First-principles data

With DFT (r2SCAN), we obtain for gadolinium-doped wurtzite Al0.83Sc0.17N (16.7% of cation sites) (stress-free, one quasi-random Al32Sc8Gd8N48 cell, uniform polarization reversal through the layered hexagonal structure) (remark: not checked against measurements) a ferroelectric switching barrier of 183.8 meV per formula unit and a reaction energy of polarization switching, E_final − E_initial, without dopant rearrangement of -13.2 meV per formula unit.
Calculations on an excess In atom in non-crystalline Al3O3N (Fermi level at mid-gap) with DFT (r2SCAN) (remark: not checked against measurements; a learned potential made the glass) yield a preferred charge state of 1 e.
Calculations on the isolated neutral B–In diatomic system (lowest electronic state found, relative to the separate atoms) with scalar-relativistic CCSD(T) (remark: not checked against measurements) yield an interatomic potential at 1.5 Å of 4.667 eV, an interatomic potential at 1.6 Å of 2.481 eV, an interatomic potential at 1.8 Å of -0.094 eV and an interatomic potential at 2 Å of -1.116 eV.
Calculations on the gas-phase reaction YCp2(iPr) → YCp2 + iPr with PBE0-D3(BJ) (remark: not checked against measurements) yield an enthalpy of bond dissociation at 298 K of 242.1 kJ/mol and a reaction entropy change at 298 K, 1 bar of 193 J/(mol K).
Calculations on the isolated neutral P–Rh diatomic system (lowest electronic state found, head-on collision, by centre-of-mass energy) with scalar-relativistic Hartree-Fock (remark: not checked against measurements) yield a classical turning point at 1 eV of 1.881 Å, a classical turning point at 3 eV of 1.722 Å, a classical turning point at 10 eV of 1.482 Å, a classical turning point at 30 eV of 1.253 Å, a classical turning point at 100 eV of 1.005 Å and a classical turning point at 300 eV of 0.780 Å.
With DFT (LDA), we obtain for wz-Ga0.75Sc0.25N with O impurities on 12.5% of anion lattice sites, compensated by vacancies on 4.17% of cation lattice sites (stress-free, one quasi-random Ga34Sc12N42O6 cell) (remark: the same calculation in r2SCAN+rVV10 missed its lab check) a basal-plane high-frequency permittivity ε∞,11, 3 ∥ c of 5.71 and an ε∞ parallel to c of 5.75.
Calculations on gaseous InCl3(NMe3)⁻ (doublet, anion of: trichloro(trimethylamine)indium) with ωB97X-D3(BJ) yield an energy of zero-point vibrations of 3.443 eV.
Calculations on an O atom (in Cl3GaHHfO2; bonded to Ga and Hf) of the adsorbed product of the step Ga-O-H* + HfCl4 → Ga-O-HfCl3* + HCl (earlier: GaMe3 binds at O-H and loses Me as CH4, then H2O replaces the grafted group's Me with OH, releasing CH4 (twice)) on α-cristobalite SiO2 (101) with silanol number αOH = 4.9 nm⁻² (single silanols) (coverage 0.61 per nm²) with r2SCAN ΔSCF on r2SCAN+rVV10 geometries (remark: not checked against measurements; the product may have lower forms) yield an O 1s binding energy shift relative to O bonded to 2 H in gas-phase H2O of -3.38 eV, an O 1s initial-state shift vs. O bound to 2 H in H2O(g) of 0.14 eV and a final-state contribution to the O 1s core-level shift relative to O bonded to 2 H in gas-phase H2O of -3.52 eV.
Calculations on gaseous Si(CH2SiMe3)F3 (name: trifluoro(trimethylsilylmethyl)silane) with ωB97M-V//ωB97X-D3(BJ) (remark: not checked against measurements; the ion is at best metastable) yield a vertical detachment energy of the anion of 1.72 eV.
Calculations on Au on Si's site in β-Si3N4 (space group P63/m) (net spin 0 μB at charge -1 and 1 μB at charge -2, in a metastable form at charge -1) with HISS + one-dimensional multiphonon theory with HSE06 coupling (remark: a lower electronic state was found; from an extrapolated curve; other routes probably dominate; such values missed their lab check badly, and real capture can be far faster) yield a direct nonradiative multiphonon hole capture cross section at room temperature, initial charge state -2 of 1.6e-21 cm².
Calculations on an O atom (bonded to 1 Ga and 3 Zn at 1.85 to 2.03 Å) in amorphous 1:1:4 indium-gallium-zinc oxide (defect-free, quenched sample 4) with r2SCAN with semicore states (remark: such values missed their lab check; a learned potential made the glass) yield a nuclear quadrupole coupling constant C_Q of ¹⁷O of -3.28 MHz.
Calculations on the gas-phase addition MoOCl3 + H2O → Mo(OH)2Cl3 with ωB97M-V//ωB97X-D3(BJ) (remark: not checked against measurements) yield an enthalpy of the doublet transition state relative to the separated reactants at 298 K of 77.8 kJ/mol.
With hybrid DFT (HSE06), we obtain for V_O in TiN(001)/a-Ta2O5/TiN(001) with 5.2 additional O/nm² (4.2 Å from the electrode's outer plane at interface 2, in the amorphous Ta2O5, at a site bonded to 2 Ta, 8.6×10¹³ per cm²) (remark: one site in one model; only metastable here; not checked against measurements) an E_f(EF,electrode) relative to molecular O2 of 5.78 eV, a scavenging energy to move this site's O into the electrode (negative if favourable), on an inner site of the electrode's N, which is pushed towards the interface or into it of 6.00 eV, an O scavenging energy, site to pre-existing electrode N vacancy (negative if favorable) of 1.51 eV and an interface segregation energy of O from this site, nearer interface (negative if favourable) of 3.04 eV.
Calculations on CH3C-precovered Rh(111) (6.0 CH3C per nm²) with adsorbed OH (1.01 nm² cell) with r2SCAN+rVV10//rev-vdW-DF2 (remark: the same calculation in rev-vdW-DF2 missed its lab check on clean surfaces; the slab's lower magnetic state isn't used) yield a formation energy with H2O(g) and H2(g) as reference states of 0.04 eV and a shift in adsorption energy vs. the clean surface (positive if weaker) of 0.23 eV.
With harmonic transition-state theory on optB88-vdW//rev-vdW-DF2, we obtain for the reaction CCHCCHO* → CCHO* + CHC* on Mo(321) (remark: the same calculation in rev-vdW-DF2 missed its lab check on barriers) a log10 kf(200 °C) in s⁻¹ of 7.0, a log10 kf(300 °C) in s⁻¹ of 8.1, a log10 kf(400 °C) in s⁻¹ of 8.9 and a log10 of the reverse rate constant in s⁻¹ at 300 °C, per site at unit coverages of 1.9.
Calculations on the second transition state in the aqueous oxidation of the Si-Ge bond of Si(GeH3)3-GeH3 (a cluster model of SiGe) by HO2⁻ (3 further explicit waters, etchant at 1 mol/L, multistep oxidation; at this point: Ge-O forms, Si-Ge breaks and O-O breaks) with ωB97M-V/SMD//B3LYP-D4 yield a Si(central)–Ge(leaving) Wiberg index of 0.68, an IAO charge on the central Si atom of 0.41 e and an IAO partial charge of the leaving germanium atom of 0.21 e.